Calculated properties

At the LDA level, V5SiC2 (space group I4/mcm) shows an energy of formation of -0.63 eV/atom.